K2PtH4 in No. 136; r2SCAN; bulk-to-shear modulus ratio: 2.02; longitudinal sound velocity: 2.85 km/s; shear sound velocity: 1.56 km/s; average elastic wave velocity vm: 1.74 km/s; Debye characteristic temperature: 197 K; minimum lattice thermal conductivity κ_min: 0.48 W/mK